Crystal  Space group  System  Functional  Remark  Isotropic ⁶⁹Ga hyperfine coupling a [MHz]  Axial ⁶⁹Ga hyperfine coupling b (A∥ = a + 2b) [MHz]
wurtzite GaN  P63mc  Ca on Ga's site next to Cd on Ga's site, charge +1, spin 3/2, about C1 symmetry, nucleus: Ga with 4 N at 1.92 to 1.96 Å, 1.96 Å from the atom with the most spin, the higher in isotropic coupling's size of 2 such  r²SCAN on HSE06 geometries  a state with opposed spins is lower; the ground state is unsure; the isotropic part lacks core polarization; in a test radical the isotropic part was over 25% off the all-electron value  -31.5  0.83
beta-gallium oxide  C2/m  Be at the Ga position next to In at the Ga position, charge +1, spin 1, on the Ga site with 4 O at a mean 1.84 Å and the Ga site with 6 O at a mean 2.00 Å, about C1 symmetry, nucleus: Ga with 6 O at 1.91 to 2.11 Å, 4.19 Å from the atom with the most spin  DD-PBE0 on HSE06 geometries  the isotropic part lacks core polarization  -16.3  -0.17